Calculated properties

crystal & space group & system & method & remark & result \\
\hline
low-density a-InGaZnO$_4$ (ρ = 5.53 g/cm³) & - & O atom (bonded to 2 Ga and 1 Zn; 3.62 Å from the defect) at an O vacancy (charge +2; the missing O was bonded to 2 Ga and 2 Zn; nearest metals Zn at 2.1 Å, Ga at 2.3 Å, Ga at 2.4 Å, Zn at 2.4 Å and Ga at 2.9 Å) & LAK on r2SCAN geometries & such values missed their lab check; a learned potential made the glass & ¹⁷O NMR quadrupolar coupling parameter C_Q 4.42 MHz \\
hydroxylated α-Al$_2$O$_3$(0001) (15.3 bridging OH per nm²) with adsorbed CO$_2$ & - & non-dissociative adsorption, θ = 0.73 nm⁻² & HSE06-D3//r2SCAN+rVV10 & not checked against measurements & E$_{ad}$ (negative values indicate attraction to the surface) -0.39 eV \\
1L-MoS$_2$ after S → O exchange of 5.7 S per nm² & - & 1.40 nm² surface cell & HSE06//r2SCAN+rVV10 & - & highest occupied energy level of the slab with respect to vacuum -6.44 eV; LUMO energy of the slab with respect to the vacuum level -5.20 eV \\
clean Pt(111) & - & C atom (in C10H9Ru; bonded to 2 C and Ru, and to Pt of the surface) of the adsorbed product of the step RuCp2 → C10H9Ru* + H* (RuCp2 dissociates at a C-H bond of a ring), surface concentration Γ = 0.94 nm⁻² & r2SCAN+rVV10 & the program warned about the relaxation's electronic state; the product may have lower forms & internuclear distance of the carbon-carbon bond 1.44 Å; C–Ru bond length 2.32 Å; C(adsorbate)-Pt(surface) bond distance 1.95 Å; height z (z = 0 at the top heavy atom of the adsorbate-free surface) 2.1 Å \\
the reaction SiH2OC(CF3)(CHC(CF3)(O))* → hfac* + SiH2* on Ru(0001) & - & hfac: hexafluoroacetylacetonate & r2SCAN+rVV10//rev-vdW-DF2 & the same calculation in rev-vdW-DF2 missed its lab check & E$_a$ from the adsorbed reactant 0.43 eV \\
wurtzite AlN & P63mc & Pd on Al's site & r²SCAN & - & d$_{min}$(Pd–N), q = +2 1.99 Å; displacement of Pd from the lattice site in charge state +2 0.11 Å; d$_{min}$(Pd–N), q = +1 2.02 Å; displacement of Pd from the lattice site in charge state +1 0.09 Å; d$_{min}$(Pd–N), q = 0 2.09 Å; displacement of Pd from the lattice site in charge state 0 0.00 Å \\
neutral Se atom interacting with a neutral Sb atom in vacuum & - & lowest potential curve found, separated-atom asymptote set to zero & scalar-relativistic PBE0 & not checked against measurements & interaction potential at an internuclear distance of 1.3 Å 55.49 eV; interaction potential at an internuclear distance of 1.4 Å 36.15 eV; interaction potential at an internuclear distance of 1.5 Å 22.87 eV; interaction potential at an internuclear distance of 1.6 Å 13.70 eV; interaction potential at an internuclear distance of 1.8 Å 3.190 eV; interaction potential at an internuclear distance of 2 Å -1.351 eV \\
clean Cu(111) & - & reaction Si(nBu)(OH)3 → C4H11O3Si* + H* (by C-H scission; Si(nBu)(OH)3 = butyltrihydroxysilane), 0.88 nm² supercell & optB88-vdW//r2SCAN+rVV10 & r2SCAN+rVV10 missed its lab check on barriers; crowded by its periodic images & E$_a$ from the adsorbed state 1.63 eV; E$_{TS}$ relative to the separated reactants 0.64 eV \\
bare TiN(100) surface & - & reaction SiMe3(NMe2) → C5H14NSi* + H* (by C-H scission, on the surface's metal atoms; SiMe3(NMe2) = (dimethylamino)trimethylsilane), supercell area 1.16 nm², p$_{gas}$ = 10 Pa & transition-state theory on optB88-vdW//r2SCAN+rVV10 & r2SCAN+rVV10 missed its lab check on sticking probabilities; assumes that the H is carried off & log10(net TOF / s⁻¹) at 150 °C, without competing reactions -6.9; log10(net TOF / s⁻¹) at 250 °C, without competing reactions -6.1; log10(net TOF / s⁻¹) at 350 °C, without competing reactions -5.6; log10(net TOF / s⁻¹) at 450 °C, without competing reactions -5.2 \\
C at the coincidence interface of Mo(110) with Ta-terminated WC-type TaN(0001) & - & one solute atom per 1.05 nm², matched at 15:14 surface cells, rotated by 0.4°, TaN strained by 1.4% and -0.7% & r²SCAN & not checked against measurements; an idealized interface, with no sites tried inside the TaN & solute trapping energy at the most stable trap site relative to an interstitial site in bulk Mo, negative if trapped -2.22 eV \\
(0001) surface of β-Si$_3$N$_4$ covered by 6.0 NH$_2$ and 6.0 NH per nm² & - & reaction N-W(NtBu)2(NMe2)* + NH3 → N-W(NtBu)2(NH2)* + HNMe2 (co-reactant's ligand exchange; following N-H* + W(NtBu)2(NMe2)2 → N-W(NtBu)2(NMe2)* + HNMe2; the grafted W is bonded to one NH of the surface), 1.50 nm² surface cell & r2SCAN+rVV10 & - & zero-point energy correction to the activation energy from the adsorbed state -0.14 eV; zero-point correction to E$_{TS}$, with the separated reactants as the zero of energy -0.01 eV; zero-point energy correction to the adsorption energy before reaction 0.14 eV; ZPE contribution to the overall reaction energy, with reactants and products both at infinite separation 0.04 eV \\
hexafluorobutadiene adsorbed on amorphous SiO2 with 4.1 Si-CH3 per nm² & - & coverage 0.69 per nm², reacted: split into C5H3F5 (with CH3 from the surface, unbound) and F (on Si), 1 C-F bond opened and 1 C-C bond formed & RPBE-D3//r2SCAN+rVV10 & not checked against measurements; one small patch, and a learned potential made the glass; other products may be lower & energy of reactive adsorption from the gas phase, negative for exothermic adsorption -2.96 eV \\
bond-breaking step that turns adsorbed CH$_3$C(CH$_2$)OH into adsorbed CH$_3$C(CH)OH plus hydrogen adatom on Al/Co-terminated CoAl(110) & - & - & r2SCAN+rVV10//rev-vdW-DF2 & the same calculation in rev-vdW-DF2 missed its lab check; the slab's lower magnetic state isn't used & E$_a$ from the adsorbed reactant 0.23 eV; transition-state energy referenced to the vapor-phase reactant -1.65 eV \\
Si(100)-(2×1) slab fully F-capped at the dimers, one F per dimer atom & - & etch step (*Ge)2SiF2 + HF(g) → (*Ge)SiF3 + *GeH (HF breaking the Si-Ge back bond; once the site has reacted with 1 F2; Ge in place of two of the site's Si neighbours), 1.18 nm² surface cell & ωB97M-V//r2SCAN+rVV10 with a CCSD(T) cluster correction & r2SCAN+rVV10 missed its lab check on barriers & intrinsic activation energy (relative to the adsorbed reactant) 1.66 eV; transition state energy with respect to the separated reactants 1.35 eV; activation energy of the reverse reaction 2.45 eV; effective activation energy E$_a$,eff (largest uphill climb from any state to a later one) 1.66 eV \\
neutral Se atom interacting with a neutral Br atom in vacuum & - & lowest potential curve found, separated-atom asymptote set to zero & scalar-relativistic r2SCAN & not checked against measurements & interaction potential at an internuclear distance of 0.3 Å 7709.8 eV; interaction potential at an internuclear distance of 0.35 Å 5171.3 eV; interaction potential at an internuclear distance of 0.4 Å 3616.1 eV; interaction potential at an internuclear distance of 0.45 Å 2576.8 eV; interaction potential at an internuclear distance of 0.5 Å 1888.5 eV; interaction potential at an internuclear distance of 0.6 Å 1075.4 eV \\
ordered Ge$_{0.25}$Si$_{0.75}$ & P$\bar{4}$m2 & $\mathrm{Sb_{Si}}$, ordered alloy, host site 2g (neighbors: 2 × Si, 2 × Ge, ⟨d⟩ = 2.38 Å) & HSE06 & - & d$_{min}$(Sb–Si), q = +1 2.56 Å; displacement of Sb from the lattice site in charge state +1 0.01 Å \\